According to revTPSS, trigonal Ti5TaAl2C4 (P3m1) (under biaxial strain of -1.2% in the (0001) plane) has a density of states within about 0.4 eV of the Fermi level of 0.330 states/eV per atom.

According to r2SCAN+D3(BJ), trigonal HfSnSSe3 (P3m1) (under biaxial strain of +2% in the (0001) plane) has a hole mass (harmonic mean over directions) of 0.648 m_e, an energy relative to the unstrained cell of 8.677 meV/atom and a mean in-plane stress, positive in tension of 2.757 GPa.

According to LDA, hcp silver (P63/mmc) (initial structure: hcp) has a bulk modulus of 133 GPa. As measured, Ag (Fm-3m) has a bulk modulus of 103.6 GPa.

According to SevenNet-0 (machine-learned potential), tetragonal CrNi3Tl2Se4 (P-4m2) (uniaxial strain ∥ [001]: -0.5%) (remark: doubtful: it relaxed to a cell whose proportions differ from the given one's by over 8%) has a volume of 20.5 Å³ per atom.

According to PET-MAD-S 1.6+D3(BJ) (machine-learned potential), rhombohedral BaZnF2Cl2 (R-3m) has an energy of formation of -2.36 eV per atom.

According to LDA, orthorhombic Sn2BiTaO6 (Pmm2) has a mean electron mass of 0.54 electron masses.

According to PBE+D3(BJ), hexagonal SnSeTe (P63mc) has a density of states within about 0.2 eV of the Fermi level of 0.576 states/eV per atom.

At the PBE level, rhombohedral GaBAsSb (R3m) shows a volume of 21.1 Å³ per atom.